DFT results

PBEsol+SOC run on PrScPt₂Zn in No. 22 finished: DOS within ~0.4 eV of EF = 1.708 states/eV per atom, largest single-site spin moment (m_max) = 1.958 μ_B, maximum magnitude of the site-projected orbital moment = 1.776 μ_B
LDA run on Ti₆RuAlC₄ in No. 187 finished: DOS within ~0.4 eV of EF = 0.405 states/eV per atom
r2SCAN run on Ag4Se3S in Pm finished: DOS within ~0.4 eV of EF = 0.365 states/eV per atom, largest normal-mode wavenumber at the simulation cell's Brillouin-zone center = 261.2 cm⁻¹
r2SCAN run on La3ZnCdSn2 in Imm2 finished: DOS within ~0.4 eV of EF = 0.774 states/eV per atom, largest normal-mode wavenumber at the simulation cell's Brillouin-zone center = 210.2 cm⁻¹
r2SCAN run on HfZr5In3N3 in Cm finished: DOS within ~0.4 eV of EF = 0.392 states/eV per atom
PBEsol run on SnPbC₃Si₃ in No. 6 finished: DOS within ~0.4 eV of EF = 0.265 states/eV per atom, largest normal-mode wavenumber at the simulation cell's Brillouin-zone center = 892.3 cm⁻¹
r2SCAN+SOC run on Y₂La₄Pd₃Pt₃ in No. 139, cell parameters taken from Ca₂La₄Pd₃Pt₃ finished: DOS within ~0.4 eV of EF = 0.688 states/eV per atom
r2SCAN run on MoPt₄ in No. 87 finished: DOS within ~0.4 eV of EF = 0.861 states/eV per atom